Simulation summary

- AlBN2 (Pmn21), at 4 GPa: r2SCAN maximum distance from N to its first-shell neighbors 1.864 Å, volume change -1.482 %
- TaVMoS6 (P3m1): LDA magnetization M 0.07 μB per atom